DFT results

GGA-PBEsol run on vanadium carbide (V4C3) (Cmmm), (201) facet finished: specific surface energy = 2.00 J/m2
DD-r2SCANH with spin-orbit coupling run on sodium silver gold selenide (Na3AgAu2Se3) (C2/m) finished: E_g^dir − E_g (DD-r2SCANH) = 0.19 eV
r²SCAN run on Co3GeSi5 (P3m1) finished: calculated density = 5.61 g/cc, ΔE vs. competing phases = 56 meV per atom, E_coh = 4.90 eV/atom, electronic DOS g(E_F) = 0.32 per eV per atom
r²SCAN run on bixbyite In2O3 (Ia-3) finished: electron Fröhlich coupling constant α = 0.87, binding energy of the large electron polaron = 60.6 meV, effective mass of the large electron polaron = 0.239 m₀, Fröhlich coupling constant for holes = 5.28, average LO phonon energy = 69 meV, high-frequency relative permittivity used in polaron modelling = 4.33